Simulation summary

TaScPb2O6 (Amm2) by DFT-LDA => electron effective mass 0.36 m₀
SnAg2BaS4 (I222), [100]–[010] shear strain: +6.75% by GLLB-SC => electron effective mass 0.35 m₀
Ga2AlP2As (I-4m2) by r2SCAN meta-GGA (remark: doubtful) => electron effective mass 0.36 m₀
SnTiSr2O6 (Pmm2), at p = 2.5 GPa by PW91 => electron effective mass 0.97 m₀